DFT results

When oxygen vacancy with incorporated hydrogen near the interface between amorphous HfO2 and the amorphous InGaZn4O7 beneath it (z = 1.8 Å into amorphous HfO2, with z = 0 at interface 1) is calculated with TASK (remark: one site in one model; a metastable level in HSE06; includes a wider rearrangement of the stack; the same calculation in HSE06 missed its lab check), the +2/+1 trap level above the valence band edge of amorphous InGaZn4O7 is 0.51 eV.
When an O vacancy near the interface of amorphous Al2O3 on amorphous InGaZn4O7 (2.6 Å into the amorphous InGaZn4O7 from interface 2, at a site bonded to 3 In) is calculated with TASK (remark: one site in one model; the glass itself may hold the carrier; not converged with the cell's size; a lower structure may be missing; the same calculation in HSE06 missed its lab check), the +2/0 trap level above the valence band edge of amorphous InGaZn4O7 is 1.59 eV.